Computed values

ScZn3P3 (R3m, rhombohedral) by r2SCAN+rVV10 -> formation energy per atom -0.7 eV/atom
LiCeAlGe2 (P3m1, trigonal) by DFT (PBE) -> formation energy per atom -0.4 eV/atom
Pb3IF5 (Amm2, orthorhombic) by optB86b-vdW -> formation energy per atom -2.1 eV/atom
Cs4RbBr5 (R-3m) by HSEsol -> formation energy per atom -1.9 eV/atom